Within r2SCAN+rVV10, hydroxylated rutile SnO2(110), with 4.7 terminal OH and 4.7 bridging OH per nm², after replacing 7.0 OH per nm² by F (1.29 nm² slab cell) (remark: from a provisional projection; sensitive to the slab's thickness) is found to have a mean F-Sn ICOHP for added fluorine bonded to 1 Sn of -5.77 eV and an average covalent bond order ICOBI between F and Sn for newly added F bonded to 1 Sn of 0.56.